Calculated properties

Task: estimate the LDA result for the neutral hydrogen interstitial in CsCl-type HgLi (supercell size: 32 atoms).
Answer: N(E) within ~0.4 eV of E_F 0.300 states/eV per atom

Q: What does LDA give for platinum at a substitutional site (site 2 of 2) in 4H hexagonal silver (Pt doping level: 25%)?
A: The N(E) within ~0.4 eV of E_F is 0.354 states/eV per atom.

Q: What does r2SCAN give for rhombohedral C₃NTi₄ in No. 166?
A: The N(E) within ~0.4 eV of E_F is 0.199 states/eV per atom.

Q: What does PBE give for a cadmium-for-gallium substitution in trigonal AlAsGaN in No. 156 (1 out of 9)?
A: The N(E) within ~0.4 eV of E_F is 0.143 states/eV per atom.